{"compound": "PdTl2Cl6", "space_group": "Fm-3m", "system": "(110) surface, 13.7 Å film", "method": "HSE03", "remark": "doubtful: it includes the strain energy of another functional's geometry", "surface energy per unit area [J/m²]": 0.1}
{"compound": "ferrous pseudobrookite (FeO₅Ti₂)", "system": "(001) face, 15.0 Å thick film", "method": "PBEsol", "surface energy per unit area [J/m²]": 1.1}
{"compound": "CaNbO3", "space_group": "Pnma", "system": "(100) surface, 11.3 Å film", "method": "HSE06", "remark": "doubtful: it includes the strain energy of another functional's geometry", "surface energy per unit area [J/m²]": 1.3}
{"compound": "Ca-Sc-Zn compound CaSc₂Zn₉", "space_group": "C2/m", "system": "(100) face, 8.5 Å thick film", "method": "SG4", "remark": "doubtful: it includes the strain energy of another functional's geometry", "surface energy per unit area [J/m²]": 1.4}
{"compound": "Ti4NbGa3", "space_group": "I4/mcm", "system": "(101) surface, 9.0 Å film", "method": "PBEsol", "surface energy per unit area [J/m²]": 2.1}
{"compound": "RbAgInCl₆ (rubidium silver indium chloride)", "space_group": "C2", "system": "(100) face, 3.5 Å thick film", "method": "PBEsol", "surface energy per unit area [J/m²]": 0.1}
{"compound": "Hf₃N₄ (hafnium nitride)", "space_group": "R3̄m", "system": "(112̄0) face, 8.5 Å thick film", "method": "PBEsol", "surface energy per unit area [J/m²]": 2.4}
{"compound": "Pt-Au-Sn compound Pt₄AuSn", "space_group": "P2₁/m", "system": "(001) face, 6.9 Å thick film", "method": "r2SCAN", "surface energy per unit area [J/m²]": 1.1}
{"compound": "Fe₂O₃ (iron oxide)", "space_group": "R3̄c", "system": "(101̄1) face, 7.8 Å thick film", "method": "PBEsol", "surface energy per unit area [J/m²]": 1.7, "measured": "Fe2O3 (haematite, R-3c): mean surface energy = 1.357 J/m² (surface free energy in vacuo)"}
{"compound": "Ba-Bi compound BaBi₃", "space_group": "Pm3̄m", "system": "(311) face, 9.1 Å thick film", "method": "HSE06", "remark": "doubtful: it includes the strain energy of another functional's geometry", "surface energy per unit area [J/m²]": 0.3}
{"compound": "KZnP (potassium zinc phosphide)", "space_group": "P6̄m2", "system": "(112̄0) face, 6.0 Å thick film", "method": "LDA", "surface energy per unit area [J/m²]": 0.8}
{"compound": "Hf-Ga-Al compound HfGaAl", "space_group": "P4/nmm", "system": "(100) face, 9.6 Å thick film", "method": "r2SCAN+SOC", "remark": "doubtful: it includes the strain energy of another functional's geometry", "surface energy per unit area [J/m²]": 1.8}
{"compound": "(010)-oriented Br₂Cl₃Tl₅ surface", "space_group": "C2/m", "system": "8.8 Å thick film", "method": "vdW-DF2", "remark": "doubtful: it includes the strain energy of another functional's geometry", "surface energy per unit area [J/m²]": 0.2}
{"compound": "HfZr4CN4", "space_group": "Imm2", "system": "(010) surface, 4.6 Å film", "method": "HSE03", "remark": "doubtful: it includes the strain energy of another functional's geometry", "surface energy per unit area [J/m²]": 1.7}
{"compound": "Nb5Cr", "space_group": "Cmmm", "system": "(010) surface, 13.4 Å film", "method": "HSE12s", "remark": "doubtful: it includes the strain energy of another functional's geometry", "surface energy per unit area [J/m²]": 2.2}
{"compound": "Rb₂NaNiF₆ (rubidium sodium nickel fluoride)", "space_group": "Fm3̄m", "system": "(110) face, 5.9 Å thick film", "method": "SevenNet-l3i5 (machine-learned potential)", "surface energy per unit area [J/m²]": 0.4}